LAK on r²SCAN geometries gives an O atom (bonded to 4 In at 2.14 to 2.20 Å) in amorphous-phase In2O3 (melt-quench model no. 6, without defects) (remark: such values missed their lab check; a learned potential made the glass) a quadrupole coupling C_Q of ¹⁷O of 1.27 MHz.

CCSD(T)//ωB97X-D3(BJ) gives the ligand redistribution SnH3(CH3)(g) + AlH3(g) → SnH4(g) + AlH2(CH3)(g) (remark: not checked against measurements) a reaction enthalpy at 298 K of -16.3 kJ/mol.

rev-vdW-DF2 predicts that formation of cyclo[C(CH3)CCCHCH(O)]* and H* from cyclo[C(CH3)CH(O)CHCCH]* on the Ir(100) facet has a C-H distance in the transition state (breaking bond) of 1.57 Å, a magnitude of the transition state's imaginary frequency (rigid slab) of 865 cm-1, a net Bader charge on the adsorbate in the transition state of -0.83 e and a zero-point correction to the forward barrier of -0.13 eV.

r²SCAN on HSE06 geometries predicts that a defect pair of substitutional aluminum on the silicon site and substitutional scandium on the silicon site in 4H-SiC (4H polytype, charge -1, spin 1/2, on the hexagonal site of Si and the quasi-cubic site of Si, about Cs symmetry, nucleus: Si with 4 C at 1.83 to 1.88 Å, 1.83 Å from the atom with the most spin, mean of 2 alike) has a net spin on the atom (in its Voronoi cell) of 0.000 electrons.

ωB97X-D3(BJ) predicts that the ligand redistribution Ta(CH3O)2(CH3)3(g) + Al(CH3)3(g) → Ta(CH3O)(CH3)4(g) + Al(CH3O)(CH3)2(g) has a reaction entropy at 298 K and 1 bar of 7.2 J/(mol K) and a zero-point contribution to the reaction enthalpy of 0.7 kJ/mol.

r²SCAN+rVV10 gives the reaction B-O + HBr → B-Br + H-O of one molecule with one B-O bond in borophosphosilicate glass with three B and two P to 14 Si (modelled as Si28B6P4O75) (at one 1.35 Å bond picked for a low product, with the attacked B bonded to 3 O, and the leaving O to 1 B and 1 Si at an angle of 134° to the bond, with the molecule beside it, before it reacts) (remark: the glass is a bond-switching model) a distance from the attacked B to the leaving O of 1.35 Å, a distance from the attacked B to the molecule's Br of 3.07 Å, a distance from the molecule's Br to the transferred H of 1.45 Å and a distance from the leaving O to the transferred H of 3.86 Å.

r²SCAN with HSE06 band edges gives substitutional selenium on the oxygen site in hexagonal GeO2 (remark: a charge may not be stable; the host's gap may be too narrow) a transition level above valence band (+2/+1) of 1.42 eV and a transition level below conduction band (+2/+1) of 4.07 eV.

collision-limit rate theory on CCSD(T)//ωB97X-D3(BJ) gives the ligand redistribution Ti(CH3)Cl3(g) + AlH(CH3)2(g) → TiH(CH3)Cl2(g) + Al(CH3)2Cl(g) (remark: not checked against measurements; no saddle was found, and the real rate may be far lower) a log10 of an upper bound on the rate constant in cm³ molecule⁻¹ s⁻¹ (100 °C, high-pressure limit) of -11.8, a log10 of an upper bound on the rate constant in cm³ molecule⁻¹ s⁻¹ (200 °C, high-pressure limit) of -11.1, a log10 of an upper bound on the rate constant in cm³ molecule⁻¹ s⁻¹ (300 °C, high-pressure limit) of -10.6 and a log10 of an upper bound on the rate constant in cm³ molecule⁻¹ s⁻¹ (400 °C, high-pressure limit) of -10.3.

ωB97M-V/SMD//B3LYP-D4 gives the first intermediate in the aqueous cleavage of the Si-C bond of Si(OH)3-CH2Si(OH)3 (a cluster model of SiC or SiCO) by acid hydrolysis with H3O⁺ (3 further explicit waters, etchant at 1 mol/L, dissociative path; at this point: with the bond whole) a Si-C Wiberg bond order (bond to the leaving group) of 0.44, an intrinsic atomic orbital charge on the central Si of 1.96 e and an intrinsic atomic orbital charge on the leaving C of -1.07 e.

rev-vdW-DF2 predicts that the band of the antisymmetric N-H stretch of hydrogen-bonded NH2 bonded to Si (one mode per cell) at the reacting site after the step N-H* + Si(nPr)(OMe)3 → N-Si(nPr)(OMe)2* + MeOH on β-Si3N4(0001) with 6.0 NH2/nm² and 6.0 NH/nm² (in-plane cell area of 1.5 nm²) (remark: such values missed their lab check in r2SCAN+rVV10; the product may have lower forms) has a harmonic wavenumber of 3478 cm-1.

PBE0-D3(BJ)/SMD//B3LYP-D4 predicts that the aqueous cleavage of the Si-H bond of SiH(CH3)2-H (a cluster model of hydrogen-rich SiC or SiCO) by F⁻ (3 further explicit waters, etchant at 1 mol/L, associative path) (remark: this method missed its lab check; in ωB97M-V/SMD it lies below a neighboring minimum, so is no barrier from that side) has a Gibbs energy of the second transition state relative to the separated reactants (Si-H breaks, 25 °C) of 90.4 kJ/mol.

r2SCAN gives an O vacancy holding one H (charge 0; as H on metal; the missing O was bonded to 1 In and 2 Zn; nearest metals Zn at 1.6 Å, In at 2.1 Å, Zn at 2.3 Å, In at 2.9 Å and Zn at 3.4 Å) in amorphous In-Zn-O with In:Zn = 1:1 (remark: not checked against measurements; a learned potential made the glass; this form is never the stable one in HSE06) a standard deviation of the whole ESR pattern from In, Ga and H hyperfine splittings of 280.6 mT, a standard deviation of the whole ESR pattern from In, Ga and H hyperfine splittings (without the nucleus that adds most) of 23.3 mT and a participation ratio of the spin (as a share of a cell of about 160 atoms) of 0.053.

HSE06 predicts that a defect pair of substitutional magnesium on the hafnium site and substitutional yttrium on the hafnium site in hafnium zirconium oxide HfZrO4 [Pc] (ordered phase of the alloy, minimum-energy defect configuration at each q) (remark: not checked against measurements) has a relaxation volume (charge -1, Fermi level at the valence band top) of 7.3 Å³, a relaxation volume (charge -1, Fermi level at the conduction band bottom) of 5.6 Å³, a slope of the formation energy with tensile biaxial strain in the (001) plane (charge -1, Fermi level at the valence band top) of -50 meV/% and a slope of the formation energy with tensile strain under uniaxial stress along [100] (charge -1, Fermi level at the valence band top) of 68 meV/%.

HSE06 on r²SCAN+rVV10 geometries gives scandium-doped Hf0.5Zr0.5O2, antipolar orthorhombic phase (Pbca), 12.5% of cation sites doped, 3.12% of oxygen sites vacant as compensation (0% biaxial strain relative to the polar phase's (111) plane, lowest-energy orientation for this phase, one Hf14Zr14Sc4O62 SQS cell) (remark: not checked against measurements) a calculated band gap (counting any defect levels) of 5.31 eV.

ωB97M-V/C-PCM//B3LYP-D4 predicts that HF2⁻-induced cleavage of the Sn-O bond in the Sn(CH3)2(OH)-OSn(OH)2CH3 cluster model of a tin-oxo resist, in aqueous solution (pathway with the entering group first bound to the metal, at 1 M etchant with 3 more explicit waters) (remark: this method missed its lab check; the change with temperature is unreliable; the metal has fewer neighbors than in many solids, so may react far more easily than its film; the metal may hold too few waters; ωB97M-V's barriers on metals are below measured ones; forms with a further bridge, which can be much lower, were left out) has a log10 of the Eyring rate per bond in s⁻¹ (80 °C, 1 mol/L of etchant) of 6.1.

r²SCAN+rVV10//rev-vdW-DF2 gives SiHCl3* → SiHCl2* + Cl* on the Si-terminated MnP-type RhSi(011) surface (b < a < c setting) with 12.6 Si nm⁻² preadsorbed (in-plane cell area 1.58 nm²) (remark: the same calculation in rev-vdW-DF2 missed its lab check on clean surfaces' barriers; the surface itself rearranges; the search may have missed a lower arrangement of the layer; the saddle is mainly another motion than the bond's breaking) a reverse activation barrier from the separately adsorbed products of 1.34 eV.

PBEsol on r²SCAN geometries gives substitutional tantalum on the hafnium site in hexagonal hafnium boride HfB2 [P6/mmm] (remark: not checked against measurements; may not be converged with the cell's size) a solution energy (against bulk Ta and bulk Hf) of 0.93 eV.

r²SCAN+rVV10 predicts that W in place of Si at the coincident-lattice interface between the Si-terminated (111) face of CoSi2 and a graphene bilayer (1 solute atom/1.10 nm², supercell matching 3:7 surface cells, rotation θ = 10.9°, ε(graphene) = 0.1%, 0.1%) (remark: not checked against measurements; an idealized interface, with no sites tried inside the graphene) has a free-surface segregation energy from a substitutional site in bulk CoSi2 (negative if bound) (solute on the CoSi2 fracture surface) of -0.24 eV.

RPBE-D3//r²SCAN+rVV10 gives ZnEt2 adsorbed on InP(100)-(2×2), ending in P dimers with one H each (intact molecule, surface coverage 0.72 nm^-2) (remark: not checked against measurements) an adsorption energy (negative if bound) of -0.80 eV.

HSEsol gives a defect pair of substitutional fluorine on the oxygen site and substitutional lutetium on the hafnium site in baddeleyite-type HfO2 (lowest-energy structure taken separately for each charge) (remark: the supercell may bias an open shell's anisotropy; not checked against measurements) a lowest principal value of the elastic dipole (positive if it expands the crystal) (charge -1, Fermi level at the valence band top) of 5.8 eV, a middle principal value of the elastic dipole (positive if it expands the crystal) (charge -1, Fermi level at the valence band top) of 7.8 eV and a highest principal value of the elastic dipole (positive if it expands the crystal) (charge -1, Fermi level at the valence band top) of 13.7 eV.

r²SCAN on HSE06 geometries gives a defect pair of substitutional manganese on the gallium site and the beryllium interstitial in hexagonal GaN (charge +1, spin 5/2, about Cs symmetry, nucleus: Ga with 4 N at 1.90 to 1.96 Å, 3.0 Å from the atom with the most spin, mean of 2 alike) a quadrupole coupling eQVzz/h of ⁶⁹Ga of 9.04 MHz and a net spin on the atom (in its Voronoi cell) of 0.014 electrons.

r²SCAN+rVV10 gives a 4-atom Ag cluster on bare CoSi2(111), ending in a Si-Co-Si trilayer (best structure from the search, no reaction with the substrate) (remark: this method missed its lab check) a binding energy per atom against isolated adatoms (positive if bound) of -0.32 eV, an energy to detach one atom as an isolated adatom of -0.26 eV, an energy per atom relative to the bulk metal of 0.05 eV, a binding energy per atom against free atoms (positive if bound) of 3.12 eV and an energy to split into adsorbed clusters of 2 and 2 atoms of -0.08 eV.

r2SCAN predicts that an O atom (bonded to 3 In and 1 Zn; 2.43 Å from the defect) at interstitial H (charge -1; as a hydroxyl; nearest metals In at 2.3 Å, Zn at 2.4 Å, In at 2.5 Å, In at 2.7 Å and In at 2.9 Å) in amorphous In-Ga-Zn-O (In:Ga:Zn = 10:1:1) (remark: not checked against measurements; a learned potential made the glass; it may ionize in a larger cell; metals trap two of the electrons, and in HSE06 such forms are almost never as stable as charge +1; includes a lasting rearrangement of the glass; without the cell's charged background, about 0.2 eV higher per unit of positive charge; with the core hole its sign may differ) has an initial-state O 1s binding-energy shift (relative to its element's mean in the defect-free film) of 0.27 eV and an initial-state O 1s binding-energy shift (relative to the same atom without the defect) of -0.18 eV.

LAK on r²SCAN geometries predicts that InN:Sn (P6₃mc) with [Sn] = 8.9×10²⁰ cm⁻³ (2.78% of In sites) (periodic charge-neutral doping, pristine r2SCAN lattice constants, SOC not included) (remark: not checked against measurements) has a Fermi level above the conduction band edge of 1.521 eV.

BEEF-vdW on rescaled rev-vdW-DF2 geometries predicts that scandium incorporated at one Al lattice site 1.1 Å beneath the Al3Ti(110) surface (Al-terminated) (remark: the same calculation in rev-vdW-DF2 missed its lab check on pure metals) has a substitution energy (Sc taken from solid Sc, Al returned to solid Al) of 0.45 eV and a segregation energy (from the like site 4.0 Å deep, negative if this site is favored) of -0.11 eV.

HSE06 predicts that Cd on Al's site in InAl7N8 [Cm] (an ordered alloy, on the 2a site with 4 N neighbours at a mean 1.91 Å) (remark: the host's gap may be too narrow; not checked against measurements) has a transition level above valence band (+1/0) of 0.16 eV and a transition level below conduction band (+1/0) of 4.38 eV.

PBEsol ΔSCF on r²SCAN+rVV10 geometries gives a C atom (in C3H8N; bonded to 3 H and N) of the adsorbed product of the step Hf(NEtMe)4 → Hf(NEtMe)3* + NEtMe* on Ge(100)-p(2×2) (clean, buckled dimers) (adsorbed at a surface density of 0.78 × 10¹⁴ per cm²) (remark: not checked against measurements; the product may have lower forms) a core-level C 1s binding-energy shift (relative to C bonded to 3 H and N in gaseous Hf(NEtMe)4, a mean over 4 such atoms) of -0.70 eV.

r²SCAN ΔSCF predicts that a Ga atom (neighbours O at 1.85, 1.86, 1.86, 2.04 and 2.15 Å; nearest metal Ga at 2.94 Å; 2.53 Å from the defect) at interstitial H (charge +1; as a hydroxyl; nearest metals Ga at 2.5 Å, In at 2.6 Å, In at 2.9 Å, Ga at 3.1 Å and Ga at 3.2 Å) in amorphous In-Ga-O with In:Ga = 1:1 (remark: not checked against measurements; a learned potential made the glass; without the cell's charged background, about 0.2 eV higher per unit of positive charge) has a core-level Ga 2p binding-energy shift (relative to its element's mean in the defect-free film) of 0.01 eV.

r²SCAN+rVV10//rev-vdW-DF2 gives AlH(CH3)2* dissociation to Al(CH3)2* and H* on the Al/Sc-terminated Al3Sc(111) surface at a preadsorbed Cl coverage of 8.6 nm⁻² (in-plane cell area 1.16 nm²) (remark: the same calculation in rev-vdW-DF2 missed its lab check on clean surfaces' barriers; the saddle has no imaginary mode on a rigid slab; the layer rearranges into a higher form than its reference, and a lower one may exist) an activation barrier from the adsorbed reactant of 0.05 eV.

ωB97M-V//r²SCAN+rVV10 predicts that the reaction Zr* + 4 F* + 3 CF3COOH(g) → ZrF(CF3COO)3(g) + 3 HF(g) at the added Zr atom (originally bonded to 6 F) on β-ZrF4(100) with one added ZrF4 unit (surface area of 1.54 nm² per cell) (remark: r2SCAN+rVV10 missed its lab check on which materials etch) has an overall reaction energy per atom removed of 2.57 eV.

HSE06 gives F on O's site in amorphous Ga-Zn oxide (Ga:Zn = 1:5) (at an O site originally bonded to Ga at 1.81 Å, Zn at 1.86 Å, Zn at 1.92 Å) (remark: a learned potential made the glass; not checked against measurements; one site in one model) a Fermi level, counted upwards from the conduction band minimum, at which the ion takes two electrons and parts into a neutral O vacancy and a distant ion (charge +1) of 0.10 eV.

r2SCAN predicts that O-vacancy defect near the interface between SiO2 and Si(111) (0.6 Å into a-SiO2 from interface 1, 2 Si neighbors (E_F = E_VBM of Si, μ set by O2 molecules)) (remark: one site in one model; not checked against measurements) has a formation energy (charge +1) of 6.28 eV and a formation energy (charge 0) of 5.13 eV.